Computed values

Ta2Nb2VN5 (P-6m2) / PET-OMat-S (machine-learned potential) / V/N: 11 Å³/atom
Ca2MgNAs (P4/mmm) / DFT-HSE06 / V/N: 19 Å³/atom
Pd3CuAu2In6 (R-3) / DFT (LDA) / V/N: 20 Å³/atom
WTiN (C2/m) / DFT-PBEsol / V/N: 12 Å³/atom